Simulation summary

r2SCAN+rVV10 gives monoclinic TeSe₂ [C2] a CBM effective mass of 0.16 m_e.
r2SCAN meta-GGA gives monoclinic SbAsO₄ [P2₁/c] a CBM effective mass of 0.80 m_e.
r2SCAN+rVV10 gives monoclinic TlLaBr₄ [C2/c] a CBM effective mass of 20.00 m_e.
r2SCAN+rVV10 predicts that cubic Cs₂RbLuCl₆ [Fm-3m] has a CBM effective mass of 0.43 m_e.
r2SCAN meta-GGA predicts that LiSrAs [Pnma] has a CBM effective mass of 0.49 m_e.
r2SCAN+rVV10 predicts that hexagonal CsCeSe₂ [P6₃/mmc] has a CBM effective mass of 11.00 m_e.
r2SCAN meta-GGA gives alpha′-gallium(III) sulfide [Cc] a CBM effective mass of 0.29 m_e.
r2SCAN+rVV10 predicts that Rb2Cu2GeCl6 [C2/m] has a CBM effective mass of 0.41 m_e.
r2SCAN meta-GGA gives GaMo4S8 [F-43m] a CBM effective mass of 9.80 m_e.
r2SCAN meta-GGA gives monoclinic PdSbO₄ [P2/c] a CBM effective mass of 2.20 m_e.
r2SCAN+rVV10 gives orthorhombic KH₂SeI [Pmma] a CBM effective mass of 0.41 m_e.
r2SCAN meta-GGA gives tetragonal Cu₂BeGeS₄ [I-42m] a CBM effective mass of 0.47 m_e.
r2SCAN meta-GGA gives Ca2AlF8 [C2/m] a CBM effective mass of 11.00 m_e.
r2SCAN meta-GGA gives tetragonal GdZnSbO [P4/nmm] a CBM effective mass of 0.40 m_e.
r2SCAN meta-GGA gives pyrite-type SnO2 [Pa-3] a CBM effective mass of 0.18 m_e. In experiments on SnO2 (P42/mnm), the electron mass is 0.3 m_e (density-of-states).
r2SCAN+rVV10 gives monoclinic RbSrBeBr₅ [C2/c] a CBM effective mass of 0.40 m_e.
r2SCAN meta-GGA predicts that rhombohedral Mg₂Al₃CrS₈ [R-3m] has a CBM effective mass of 1.40 m_e.
r2SCAN+rVV10 gives tetragonal K₂SeBr₆ (potassium hexabromoselenate) [P4/mnc] a CBM effective mass of 0.53 m_e.
r2SCAN+rVV10 predicts that C5H7NO [P21/c] has a CBM effective mass of 2.20 m_e.
r2SCAN meta-GGA gives monoclinic CaLa₂RhO₆ [P2₁/c] a CBM effective mass of 19.00 m_e.
r2SCAN+U+rVV10 gives trigonal CsPbMn₂Cl₈ [P-3] a CBM effective mass of 1.30 m_e.
r2SCAN meta-GGA gives rhombohedral Li₈SnO₆ (octalithium stannate) [R-3] a CBM effective mass of 0.64 m_e.
r2SCAN meta-GGA gives orthorhombic Nd₃Si₂O₈Cl [Pnma] a CBM effective mass of 1.10 m_e.
r2SCAN+U predicts that trigonal NaAlVF₆ [P-31c] has a CBM effective mass of 0.59 m_e.
r2SCAN+rVV10 gives trigonal Na₃Bi (sodium bismuthide) [P-3c1] a CBM effective mass of 0.05 m_e.
r2SCAN meta-GGA predicts that Ag5BiS4 [Pmmn] has a CBM effective mass of 0.26 m_e.
r2SCAN meta-GGA predicts that trigonal KPdCr₂O₈ [P-3] has a CBM effective mass of 5.50 m_e.
r2SCAN+rVV10 predicts that monoclinic C₁₁H₁₆O₂ [P2₁] has a CBM effective mass of 6.20 m_e.
r2SCAN meta-GGA gives Na2ZnPd2O6 [C2/m] a CBM effective mass of 2.00 m_e.
r2SCAN meta-GGA gives monoclinic Sr₈Mn₃N₉ [P2₁/c] a CBM effective mass of 3.90 m_e.
r2SCAN meta-GGA gives monoclinic EuB₂S₄ [P2₁/c] a CBM effective mass of 1.60 m_e.
r2SCAN+rVV10 predicts that CsRbCdBr4 [P21/m] has a CBM effective mass of 0.43 m_e.